First-principles data

We ran r2SCAN on an In atom (bonded to 5 O; to 4 O without the defect; 2.20 Å from the defect) at an O vacancy (charge +2; the missing O was bonded to 3 In and 1 Zn; nearest metals In at 2.2 Å, In at 2.4 Å, Zn at 2.5 Å, In at 2.5 Å and Zn at 3.1 Å) in a-InGaZnO4 (remark: such values missed their lab check, which had only other elements; a learned potential made the glass) and found that its quadrupole coupling C_Q of ¹¹⁵In is 253 MHz and its field-gradient asymmetry η is 0.74.